MACE-MPA-0 (machine-learned potential) predicts that PbO2 (space group I4_1/amd, #141) (+3% (100) biaxial strain) has an energy relative to the unstrained cell of 12.77 meV/atom and a mean in-plane stress, positive in tension of 3.716 GPa.

DFT (PBEsol) predicts that Fe2MgSr3O9 (space group P-3m1, #164) (-4.5% (0001) biaxial strain) has a net moment of 0.0 μB/atom.

hybrid DFT (HSE06) gives HfTi3N2 (space group P4mm) (+1.5% uniaxial strain along [001]) a calculated band gap of 0.0 eV.

CHGNet 0.3.0 (machine-learned potential) predicts that NaP3O8 (space group C2/m, #12) has a volume of 11 Å³/atom.

PET-OMAD-S (machine-learned potential) predicts that SnLi2MgS4 (space group I-42m, #121) has an energy of formation of -1.1 eV/atom.

DFT (PBEsol) predicts that Ti4CuMg3N8 (space group P1, #1) (remark: doubtful: it relaxed to a cell whose proportions differ from the given one's by over 8%) has a density of states within about 0.4 eV of the Fermi level of 0.097 states/eV per atom.

GFN1-xTB (tight binding) gives Al6NP4As (space group P3m1, #156) (P = 6 GPa) a volume of 19 Å³/atom.

optB88-vdW gives SnZnCdO4 (space group Pmma, #51) a mean electron mass of 0.15 m_e.

DFT (PBEsol) predicts that BePbPSb (space group Cc) has an energy of formation of 0.1 eV/atom.

r2SCAN+rVV10 gives Li2RbBrCl2 (space group Immm, #71) an energy of formation of -2.1 eV/atom.

vdW-DF-C09 predicts that Au4SnGeSb2 (space group P2/m) has a density of states within about 0.4 eV of the Fermi level of 0.412 states/eV per atom.

DFT (r2SCAN) predicts that SnMn4Sb3 (space group P-6m2, #187) (↑↑ spin arrangement) has a largest spin moment on one atom of 3.877 μB.

DFT (r2SCAN) gives Mg2ZnAs2 (space group Ibam) (+1.5% uniaxial strain along [001]) a lattice constant a of 6.471 Å, a lattice constant b of 10.88 Å, a lattice constant c of 5.613 Å, a density of 4.434 g/cm³, a mean distance to the nearest neighbour of 2.588 Å and a shortest distance from As to its first shell of neighbours of 2.535 Å.

OFR2 predicts that Ti4RuNiAl6 (space group Imm2) has a density of states within about 0.4 eV of the Fermi level of 0.674 states/eV per atom.

DFT (r2SCAN) predicts that Au5Pt (space group P-62m, #189) (uniaxial strain ε = -1% along [1-100]) has a mean transverse strain of 0.371 %.

DFT (PBEsol) predicts that Fe4ReV (space group F-43m, #216) (-2% (001) biaxial strain) has a net moment of 0.6 μB/atom.